Simulation summary

Task: estimate the isotropic Eliashberg theory in r2SCAN result for B1 InAs.
Answer: superconducting critical temperature T_c from the isotropic Eliashberg equations 8.2 K

Task: estimate the isotropic Eliashberg theory in PBEsol result for Y6Ag2In (space group Immm, no. 71).
Answer: superconducting critical temperature T_c from the isotropic Eliashberg equations 0.5 K

Task: estimate the isotropic Eliashberg theory in r2SCAN result for Zr3Co3In (space group Cmcm, no. 63).
Answer: superconducting critical temperature T_c from the isotropic Eliashberg equations 0.4 K

Q: What does isotropic Eliashberg theory in r2SCAN give for YSc2O4 (space group Cmcm, no. 63)?
A: The superconducting critical temperature T_c from the isotropic Eliashberg equations is 0.2 K.

Q: What does isotropic Eliashberg theory in r2SCAN give for PdAu7 (space group Fm-3m, no. 225)?
A: The superconducting critical temperature T_c from the isotropic Eliashberg equations is 0.0 K.

Task: estimate the isotropic Eliashberg theory in r2SCAN result for CaTi2N3 (space group P-3m1, no. 164).
Answer: superconducting critical temperature T_c from the isotropic Eliashberg equations 11.6 K

Q: What does isotropic Eliashberg theory in r2SCAN give for MgTi4N5 (space group Immm, no. 71)?
A: The superconducting critical temperature T_c from the isotropic Eliashberg equations is 8.4 K.

Q: What does isotropic Eliashberg theory in r2SCAN give for Sr2ZnSi3 (space group Imm2, no. 44) (spin-orbit: if heavy)?
A: The superconducting critical temperature T_c from the isotropic Eliashberg equations is 1.8 K.

Q: What does Eliashberg theory (on r2SCAN's linear response, with PBEsol's spin-orbit correction) give for Y3Ru2Hg (space group P-3m1) (spin-orbit: if heavy)?
A: The superconducting critical temperature T_c from the isotropic Eliashberg equations is 0.0 K, the superconducting transition temperature from anisotropic Eliashberg theory in r2SCAN, including any correction for spin-orbit coupling is 0.0 K, the electron-phonon coupling parameter λ_el-ph is 0.25, the Allen-Dynes logarithmic average frequency ω_ln (r2SCAN, any SOC correction included) is 10.2 meV, the r2SCAN electronic specific heat coefficient γ, including any spin-orbit correction is 9.03 mJ/(mol K²) and the electron–phonon coupling constant times mean square phonon energy (r2SCAN, including any spin–orbit correction) is 45 meV².

Task: estimate the isotropic Eliashberg theory in r2SCAN result for Sc2RhAl (space group P4/mmm, no. 123).
Answer: superconducting critical temperature T_c from the isotropic Eliashberg equations 1.6 K

Q: What does isotropic Eliashberg theory in PBEsol give for NbRhSi (space group Pnma, no. 62)?
A: The superconducting critical temperature T_c from the isotropic Eliashberg equations is 0.0 K.

Task: estimate the isotropic Eliashberg theory in PBEsol result for NdZnGa3 (space group I4mm, no. 107).
Answer: superconducting critical temperature T_c from the isotropic Eliashberg equations 0.0 K

Q: What does Eliashberg theory (on r2SCAN's linear response, with PBEsol's spin-orbit correction) give for MgHf3N4 (space group I4/mmm, no. 139) (spin-orbit: if heavy)?
A: The superconducting critical temperature T_c from the isotropic Eliashberg equations is 3.8 K, the superconducting transition temperature from anisotropic Eliashberg theory in r2SCAN, including any correction for spin-orbit coupling is 3.9 K, the electron-phonon coupling parameter λ_el-ph is 0.58, the Allen-Dynes logarithmic average frequency ω_ln (r2SCAN, any SOC correction included) is 27.5 meV, the r2SCAN electronic specific heat coefficient γ, including any spin-orbit correction is 5.93 mJ/(mol K²) and the clean-limit λ_L (r2SCAN, SOC-corrected where applicable) is 40 nm.

Q: What does isotropic Eliashberg theory in PBEsol give for Sr2Pd4As3 (space group I-4m2, no. 119)?
A: The superconducting critical temperature T_c from the isotropic Eliashberg equations is 0.4 K.

Q: What does isotropic Eliashberg theory in PBEsol give for Nb4SiC3 (space group P63/mmc)?
A: The superconducting critical temperature T_c from the isotropic Eliashberg equations is 7.0 K.

Q: What does isotropic Eliashberg theory in PBEsol give for Ba3Nb2S7 (space group I4/mmm, no. 139)?
A: The superconducting critical temperature T_c from the isotropic Eliashberg equations is 0.0 K.